First-principles data

titanium-doped Ga₂O₃ in the α (R-3c) phase (Ti on 6.25% of Ga sites, 2.6×10²¹ Ti atoms per cm³), periodic array of neutral dopants, at the undoped r2SCAN lattice, a competing form, site symmetry 3 by DFT-r2SCAN (remark: not checked against measurements) => ΔE with respect to the energetically preferred structure of site symmetry 1 0.19 eV, average Ti nearest-neighbor distance 2.034 Å, minimum nearest-neighbor bond length d_min of Ti 1.980 Å, longest Ti nearest-neighbor bond length 2.089 Å, displacement of the Ti atom from its ideal lattice site 0.02 Å, M_tot per dopant 0.95 μ_B